First-principles data

Calculations on O8 Ti1 W3 (#186) with r²SCANh yield a calculated band gap of 1.55 eV.

Calculations on CaZrO3 (R-3) with HSE06 hybrid DFT yield a calculated band gap of 6.53 eV.